First-principles data

| Crystal | Functional | Remark | Activation barrier from the adsorbed reactant [eV] |
|---|---|---|---|
| reaction Mo(CH3NCH2)(N(CH3)2)* → Mo(N(CH3)2)* + CH3NCH2* on Si-terminated tetragonal MoSi2(112) | rev-vdW-DF2 | this method missed its lab check | 1.28 |